Computed values

[DFT-PBEsol] HfTiNi2Si2 (R3m), (11-20) surface, 9.9 Å film: surface energy γ = 2.56 J m-2
[DFT (LDA)] MgHgSeTe (Pmm2, No. 25), neutral Mg vacancy, 32-atom cell: computed maximum bandgap in the neighbourhood of the Fermi energy = 0.357 eV, computed E_gap (HOMO-LUMO) = 0.000 eV
[r²SCAN+D3(BJ)-ATM] BeAg2GeSe4 (I-4), Cl substituting for Se, 1 in 16 (remark: doubtful: it includes the strain energy of another functional's geometry): ΔE_sub = -0.07 eV
[DFT-r2SCAN] Sc3Ru4In (C2/m, No. 12): unit-cell edge length a = 7.834 Å, b-axis length = 4.525 Å, cell length c = 7.818 Å, ρ_calc = 8.318 g/cm3, average distance from each atom to its closest neighbor = 2.751 Å, mean nearest-neighbour (NN) distance of scandium for a coordination number of 8 = 2.767 Å
[DFT (LDA)] Mg2NiGa3, (010)-oriented film, about 8 Å thick (on the ordered crystal's own axes) (remark: doubtful): mean density of states in a window of roughly ±0.2 eV centred on EF = 0.389 states/eV per atom
[DFT-HSE06] AgCuAsO4 (I-4, No. 82), neutral Ag-on-Cu antisite defect, 28-atom cell, from the pure elements (remark: doubtful: it includes the strain energy of another functional's geometry): formation enthalpy = 2.08 eV
[DFT-HSE06] HfPtSi (Pnma), Al substituting for Pt, 1 in 8: computed E_gap (HOMO-LUMO) = 0.000 eV
[DFT-r2SCAN] Mg2RhNiSb2 (Ibam, No. 72), (010)-oriented surface, 18.6 Å film: mean density of states in a window of roughly ±0.2 eV centred on EF = 0.597 states/eV per atom
[MACE-MPA-0 (machine-learned potential)] Si3Ge2Sn (P1, No. 1), neutral Si vacancy (site 4 of 6), 48-atom cell, from the pure elements (remark: doubtful: a label or description may not fit the structure that was computed): formation enthalpy = 0.81 eV
[DFT-PBEsol] Ni5InTe (P4/mmm, No. 123), neutral Ni-on-Te antisite defect, 28-atom cell: mean density of states in a window of roughly ±0.4 eV centred on EF = 1.062 states/eV per atom, spin polarization near EF = -4.94 %, total spin magnetic moment of the cell = 0.530 μB, largest on-site spin moment = 0.235 μB
[DFT (LDA)] Sn4GeSe5 (I4), (100) surface, 13.9 Å film (remark: doubtful: it includes the strain energy of another functional's geometry): surface energy γ = 0.38 J m-2
[DFT-r2SCAN] Nb4W3 (P1), neutral Nb vacancy (site 2 of 4), 35-atom cell, W-rich: formation enthalpy = 4.16 eV